{"compound": "cobalt disilicide", "space_group": "Fm-3m, cubic", "system": "decohesion at a (111) layer of iridium atoms substituting for cobalt, fluorite-type structure, 2.05 Ir per nm² (1 per 4 primitive surface cells), charge-neutral cell, cleaved between atomic planes 1.53 Å apart, Si-terminated on both sides", "method": "DFT-r2SCAN", "remark": "not checked against measurements", "change in the rigid work of separation per Ir atom (from the pure crystal's) [eV]": -0.48, "peak traction (in rigid separation) [GPa]": 29.3, "relative change in the peak traction (from the pure crystal's) [%]": -4.6}